Computed values

r2SCAN run on MgIr4Ga3 (P4/mmm, no. 123) finished: plasma frequency = 5.62 eV, rms Fermi velocity = 11.1 ×10⁵ m/s, resistivity times mean free path = 17.6 ×10⁻¹⁶ Ω m², lowest plasma frequency = 5.39 eV, highest plasma frequency = 5.74 eV, resistivity times mean free path along best axis = 16.9 ×10⁻¹⁶ Ω m²
r2SCAN+U run on Ag2FeCrO4 (P-3m1, no. 164) finished: nearest neighbours (Cr–O) = 2.00 Å, nearest neighbours (Fe–O) = 2.03 Å, nearest neighbours (Ag–O) = 2.09 Å
r2SCAN+rVV10 run on CaGaAlSe4 (P4/nbm, no. 125) finished: electrons per atom (filled shells, Ga 4s) = 1.0, band centre from the valence band top (filled shells, Ga 4s) = -6.89 eV, electrons per atom (filled shells, Ga 4p) = 1.8, electrons per atom (filled shells, Al 3p) = 1.6, electrons per atom (filled shells, Se 4p) = 4.7, band centre from the valence band top (filled shells, Se 4p) = -2.02 eV
r2SCAN run on CuAuGa2S4 (I-4) finished: electron mass (in the ab plane) = 0.15 m_e, electron mass (along c) = 0.14 m_e